Computed values

compound	space group	functional	result
tetragonal CuIrMg4	P4/mmm	DFT-PBEsol	second-order elastic constant C33 68.00 GPa; second-order elastic constant C44 67.61 GPa; isotropic Poisson ratio (VRH) 0.233; polycrystalline longitudinal elastic wave velocity vl 4.722 km s⁻¹; transverse wave speed cT in a polycrystalline solid 2.785 km s⁻¹; ΘD (elastic) 358.4 K
Rb2NiH4	I4/mmm	DFT-PBEsol	second-order elastic constant C33 31.91 GPa; second-order elastic constant C44 6.98 GPa; isotropic Poisson ratio (VRH) 0.297; polycrystalline longitudinal elastic wave velocity vl 2.925 km s⁻¹; transverse wave speed cT in a polycrystalline solid 1.573 km s⁻¹; ΘD (elastic) 195.1 K
hexagonal GaNi2Y	P6_3/mmc	DFT-PBEsol	second-order elastic constant C33 126.9 GPa; second-order elastic constant C44 37.89 GPa; isotropic Poisson ratio (VRH) 0.304; polycrystalline longitudinal elastic wave velocity vl 4.799 km s⁻¹; transverse wave speed cT in a polycrystalline solid 2.546 km s⁻¹; ΘD (elastic) 336.9 K
tetragonal LaMgRhSi2	I-4m2	DFT-PBEsol	second-order elastic constant C33 196.3 GPa; second-order elastic constant C44 79.35 GPa; isotropic Poisson ratio (VRH) 0.261; polycrystalline longitudinal elastic wave velocity vl 5.819 km s⁻¹; transverse wave speed cT in a polycrystalline solid 3.310 km s⁻¹; ΘD (elastic) 415.1 K
Pt2AuZn7	P3m1	DFT-PBEsol	second-order elastic constant C33 168.2 GPa; second-order elastic constant C44 4.11 GPa; isotropic Poisson ratio (VRH) 0.459
SrCa2Au3	P4/mmm	DFT-PBEsol	second-order elastic constant C33 77.11 GPa; second-order elastic constant C44 25.64 GPa; isotropic Poisson ratio (VRH) 0.316; polycrystalline longitudinal elastic wave velocity vl 3.089 km s⁻¹; transverse wave speed cT in a polycrystalline solid 1.602 km s⁻¹; ΘD (elastic) 185.4 K
tetragonal CaRuY2	P4/mmm	DFT-PBEsol	second-order elastic constant C33 68.17 GPa; second-order elastic constant C44 18.28 GPa; isotropic Poisson ratio (VRH) 0.289; polycrystalline longitudinal elastic wave velocity vl 4.070 km s⁻¹; transverse wave speed cT in a polycrystalline solid 2.216 km s⁻¹; ΘD (elastic) 244.4 K
tetragonal CuHfP2	P4/nmm	DFT-PBEsol	second-order elastic constant C33 230.8 GPa; second-order elastic constant C44 69.33 GPa; isotropic Poisson ratio (VRH) 0.293; polycrystalline longitudinal elastic wave velocity vl 5.368 km s⁻¹; transverse wave speed cT in a polycrystalline solid 2.903 km s⁻¹; ΘD (elastic) 396.5 K
tetragonal AsNi2PPdRh	P4mm	DFT-PBEsol	second-order elastic constant C33 361.8 GPa; second-order elastic constant C44 33.69 GPa; enthalpy of mixing ΔH_mix from the P4mm end members Rh2Ni2AsP and Pd2Ni2AsP 9.254 meV atom⁻¹; isotropic Poisson ratio (VRH) 0.418
rhombohedral CSe3Ta3	R-3	rVV10	second-order elastic constant C33 71.55 GPa; second-order elastic constant C44 12.85 GPa; isotropic Poisson ratio (VRH) 0.285
Ba2AuO4	I4/mmm	DFT-PBEsol	second-order elastic constant C33 215.5 GPa; second-order elastic constant C44 38.40 GPa; isotropic Poisson ratio (VRH) 0.304; polycrystalline longitudinal elastic wave velocity vl 4.714 km s⁻¹; transverse wave speed cT in a polycrystalline solid 2.502 km s⁻¹; ΘD (elastic) 330.4 K
Ti2RuSi2	P4/mbm	DFT-PBEsol	second-order elastic constant C33 228.5 GPa; second-order elastic constant C44 124.6 GPa; isotropic Poisson ratio (VRH) 0.258; polycrystalline longitudinal elastic wave velocity vl 7.478 km s⁻¹; transverse wave speed cT in a polycrystalline solid 4.271 km s⁻¹; ΘD (elastic) 582.3 K
tetragonal ordered In0.125Ga0.875	I4/mmm	DFT-PBEsol	second-order elastic constant C33 69.43 GPa; second-order elastic constant C44 8.00 GPa; maximum zone-centre vibrational frequency of the computational cell 176.5 1/cm; isotropic Poisson ratio (VRH) 0.412; polycrystalline longitudinal elastic wave velocity vl 3.275 km s⁻¹; transverse wave speed cT in a polycrystalline solid 1.269 km s⁻¹
Ti3VAl2C2	P-3m1	DFT-HSE06	second-order elastic constant C33 311.8 GPa; second-order elastic constant C44 130.1 GPa; isotropic Poisson ratio (VRH) 0.185
Sc5In4Ga	P4/mmm	DFT-PBEsol	second-order elastic constant C33 105.1 GPa; second-order elastic constant C44 61.75 GPa; isotropic Poisson ratio (VRH) 0.265; polycrystalline longitudinal elastic wave velocity vl 4.698 km s⁻¹; transverse wave speed cT in a polycrystalline solid 2.658 km s⁻¹; ΘD (elastic) 319.6 K
hexagonal PSb2Sc6	P-62m	vdW-DF-cx	second-order elastic constant C33 143.2 GPa; second-order elastic constant C44 64.61 GPa; isotropic Poisson ratio (VRH) 0.236